Q: What does LDA give for MgZnIn2Si2N6 (P1)?
A: The energy of mixing from ZnInSiN3 and MgInSiN3 in the Cc structure is 1.478 meV/atom.